Simulation summary

compound  symmetry  case  method  remark  substitution energy [eV]
double perovskite YBa$_{2}$SbO$_{6}$  -  Bi-on-Sb substitution, on 1 of 4 sublattice sites  DFT-HSE06  doubtful: it includes the strain energy of another functional's geometry  3.0
Al$_{3}$AuCa$_{3}$Ge$_{2}$  No. 157  Zn-on-Al substitution, on 1 of 9 sublattice sites  r2SCAN+SOC  doubtful: it includes the strain energy of another functional's geometry  0.1
NbTaP$_{2}$  No. 7  Si-on-P substitution (next to 1 Nb and 5 Ta), on 1 of 16 sublattice sites  DFT-HSE06  -  1.8
ZrIn2Al  I4/mmm  Ga substituting for Al, 1 in 9  PET-OMat-S (machine-learned potential)  -  -0.2
Co$_{3}$FeMg$_{2}$  No. 166  Ga-on-Co substitution, on 1 of 12 sublattice sites  MACE-MPA-0 (machine-learned potential)  -  -0.7
Sn$_{6}$MgCa  No. 123  Hf-on-Ca substitution, on 1 of 4 sublattice sites  BEEF-vdW  doubtful: it includes the strain energy of another functional's geometry  1.3
In6P5As  Pmm2  Ru substituting for In (site 4 of 4), 1 in 12  DFT-r2SCAN  -  1.8
Sn$_{2}$Mg$_{2}$Sr  No. 67  Pb-on-Sn substitution (4-fold site), on 1 of 12 sublattice sites  DFT-r2SCAN  doubtful: it includes the strain energy of another functional's geometry  0.1
Al$_{2}$NiRu$_{2}$Ti  No. 99  Mo-on-Ti substitution, on 1 of 4 sublattice sites  OFR2  doubtful: it includes the strain energy of another functional's geometry  1.9
Te  No. 19  substitutional Bi atom (site 2 of 4), on 1 of 32 sublattice sites  DFT-PBEsol  -  0.2
CuAg$_{2}$  No. 156  Li-on-Ag substitution (site 6 of 6), on 1 of 24 sublattice sites  DFT-PBEsol  -  -0.5
AlB2-type MgB2  P6/mmm  Y substituting for Mg, 1 in 8  LDA+SOC  -  -1.3
Hf$_{4}$O  No. 15  W-on-Hf substitution (14-fold site), on 1 of 24 sublattice sites  BEEF-vdW  -  2.0
Zn$_{3}$STe$_{2}$  No. 21  Cd-on-Zn substitution (next to 4 Te), on 1 of 12 sublattice sites  DFT-r2SCAN  -  0.2
ZnSnSb2  I-42d  V substituting for Sn, 1 in 8  DFT-PBEsol  doubtful  1.7
ZnGaInO$_{4}$  No. 160  Cr-on-In substitution, on 1 of 4 sublattice sites  optPBE-vdW  -  -0.7
FeLiAs$_{2}$O$_{7}$  No. 5  Bi-on-As substitution, on 1 of 6 sublattice sites  DFT-PBEsol  doubtful  2.1
Sc$_{7}$BCl$_{12}$  No. 148  Mg-on-Sc substitution (next to 6 Cl), on 1 of 14 sublattice sites  r2SCAN+D3(BJ)-ATM  -  0.2
SnTiBa$_{2}$O$_{6}$  No. 25  P-on-O substitution (site 1 of 5), on 1 of 24 sublattice sites  MS-PBEl  doubtful: it includes the strain energy of another functional's geometry  7.0
AlGa$_{5}$AsSb$_{5}$  No. 6  Ge-on-Ga substitution (site 5 of 5), on 1 of 20 sublattice sites  r2SCAN+SOC  doubtful: it includes the strain energy of another functional's geometry  1.1
Fe$_{2}$B  No. 140  Ni-on-Fe substitution, on 1 of 16 sublattice sites  DFT-PBEsol  -  0.2
WC-type MoN  P-6m2  Na substituting for Mo, 1 in 27  MS-B86bl  doubtful: it includes the strain energy of another functional's geometry  -0.7
BiSb$_{5}$Se$_{2}$Te$_{7}$  No. 156  As-on-Se substitution (3-fold site), on 1 of 6 sublattice sites  rev-vdW-DF2  doubtful: it includes the strain energy of another functional's geometry  0.8
CsCl-type InPd  -  Ta-on-In substitution, on 1 of 16 sublattice sites  optB86b-vdW  doubtful: it includes the strain energy of another functional's geometry  1.1
Ga$_{5}$CoY  No. 123  Ni-on-Co substitution, on 1 of 4 sublattice sites  DFT-r2SCAN  -  -0.2
Si$_{7}$C$_{4}$Ge$_{3}$  No. 1  N-on-C substitution (site 1 of 4), on 1 of 8 sublattice sites  DFT-HSE06  doubtful: the cell isn't fully relaxed  -0.2
tetragonal NbKO$_{3}$  -  Se-on-O substitution (next to 2 Nb), on 1 of 24 sublattice sites  DFT (LDA)  doubtful: it includes the strain energy of another functional's geometry  6.0
ZnRu$_{2}$La$_{6}$  No. 12  Al-on-Zn substitution, on 1 of 4 sublattice sites  DFT-r2SCAN  -  -0.1
Ra2CaBi2  Cc  Rb substituting for Ra (5-fold site), 1 in 12  DFT-HSE06  doubtful: it includes the strain energy of another functional's geometry  1.9
CoNiCuAl2  P3m1  Li substituting for Cu, 1 in 6  BLYP  doubtful: it includes the strain energy of another functional's geometry  0.0
AlZr$_{3}$N$_{2}$  No. 194  O-on-N substitution, on 1 of 12 sublattice sites  DFT-HSE06  -  -1.4
Ta$_{3}$Ti$_{5}$N$_{4}$  No. 99  Nb-on-Ti substitution (site 1 of 5), on 1 of 20 sublattice sites  DFT-PBEsol  -  0.3